First-principles data

Compound & Space group & Case & Theory & Remark & Result & experimental value \\
\hline
LaAuCuGa2 & P4/nmm & - & WC & doubtful: it includes the strain energy of another functional's geometry & heat of formation -0.59 eV per atom & - \\
BiPd$_2$Rh$_2$La$_2$SbAs$_2$ & P4mm & 1 + 1 superlattice & vdW-DF-C09 & doubtful: it includes the strain energy of another functional's geometry & heat of formation -0.85 eV per atom & - \\
AuPtTaMg & P4mm & 3 + 3 superlattice & TPSS & - & cell volume per atom 16.7 A^3/atom & - \\
hcp Ag & P63/mmc & - & HSE06 & - & density of states N(E) averaged over approximately E$_F$ ± 0.4 eV 0.241 states/eV per atom; VRH shear modulus G 27.44 GPa; E$_{VRH}$ 74.59 GPa; second-order elastic constant C$_{11}$ 133.0 GPa; second-order elastic constant C$_{12}$ 79.60 GPa; second-order elastic constant C$_{13}$ 56.32 GPa & Ag (Fm-3m): shear modulus 30.3 GPa (293 K, isotropic aggregate); Ag (fcc, Fm-3m): Young's modulus 76 GPa \\
CoIrWMo & P4/mmm & 2 + 2 superlattice & TASK & - & density of states N(E) averaged over approximately E$_F$ ± 0.4 eV 0.556 states/eV per atom & - \\
Ba2MgZnN & P4/mmm & - & HSE12 & - & computed bandgap energy 0.00 eV & - \\
Rh$_2$Ca$_2$SiGeN$_2$ & P4mm & 1 + 1 superlattice & r2SCAN & - & heat of formation -1.01 eV per atom & - \\
Rh$_3$Ir$_3$Pu$_2$B$_4$ & P6/mmm & 2 + 2 superlattice & PBEsol & - & heat of formation -0.63 eV per atom & - \\
Cd$_2$Zn$_2$Mg$_2$S$_4$TeSe & Cm & 1 + 1 superlattice & r2SCAN & - & Cd–neighbour distance averaged over the 4 closest atoms 2.590 angstrom; Zn–neighbour distance averaged over the 4 closest atoms 2.442 angstrom & - \\
GaRhCoMo & P4/nmm & 1 + 1 superlattice & PBEsol & - & theoretical density 10.38 g/cm3; average nearest-neighbor distance ⟨d$_{NN}$⟩ 2.559 angstrom; cell length a 3.868 angstrom; lattice parameter c 7.003 angstrom; Rh–neighbour distance averaged over the 12 closest atoms 2.707 angstrom; Co–neighbour distance averaged over the 12 closest atoms 2.597 angstrom & - \\
Al$_2$PBi & R-3m & - & r2SCAN+D4 & - & computed bandgap energy 0.00 eV & - \\
ScAgCuGa & F-43m & - & PET-MAD-S 1.6 (machine-learned potential) & - & heat of formation -0.31 eV per atom & - \\